{"compound": "Y2Pd9Sn", "space_group": "P4/mmm", "method": "r2SCAN", "Sn 5p orbital occupancy per atom": 2.3, "occupied Sn 5p band center relative to the Fermi level [eV]": -4.33}
{"compound": "RbCuFe(PO4)2", "space_group": "P2_1/c", "method": "r2SCAN+U", "electric field gradient V_zz at Rb [×10²¹ V/m²]": 6.15, "asymmetry parameter of the electric field gradient at Rb": 0.86, "Rb NQCC (absolute value) [MHz]": 19.8, "max. NQR freq. (Rb) [MHz]": 11.1, "electric field gradient V_zz at Cu [×10²¹ V/m²]": -17.6, "asymmetry parameter of the electric field gradient at Cu": 0.65}
{"compound": "MgCuAgGa", "space_group": "F-43m", "method": "r2SCAN", "stiffness matrix element C11 [GPa]": 107, "stiffness matrix element C12 [GPa]": 86.4, "stiffness matrix element C44 [GPa]": 51.6}
{"compound": "CaPd2Si", "space_group": "Pnma", "method": "r2SCAN", "electric field gradient V_zz at Ca [×10²¹ V/m²]": 1.99, "asymmetry parameter of the electric field gradient at Ca": 0.72, "Ca NQCC (absolute value) [MHz]": 1.96, "max. NQR freq. (Ca) [MHz]": 0.397, "electric field gradient V_zz at Pd [×10²¹ V/m²]": 7.05, "asymmetry parameter of the electric field gradient at Pd": 0.77}
{"compound": "Rb2SrPu2O7", "space_group": "I4/mmm", "method": "r2SCAN", "electron effective mass m* [mₑ]": 7.60}
{"compound": "C10H8Cl2CuN2", "space_group": "P-1", "method": "r2SCAN+rVV10", "mean atoms-in-molecules (AIM) basin volume for N [Å³]": 12.7, "mean atoms-in-molecules (AIM) basin volume for H [Å³]": 5.9, "mean atoms-in-molecules (AIM) basin volume for Cu [Å³]": 11.2, "mean atoms-in-molecules (AIM) basin volume for C [Å³]": 10.0, "mean atoms-in-molecules (AIM) basin volume for Cl [Å³]": 30.6}
{"compound": "TlAgV2O6", "space_group": "C2/c", "method": "r2SCAN", "stiffness matrix element C46 [GPa]": -2.5}
{"compound": "Pd8Pt2Al", "space_group": "C2/m", "method": "r2SCAN", "DOS at the Fermi level (SOC included) [per eV per atom]": 1.15}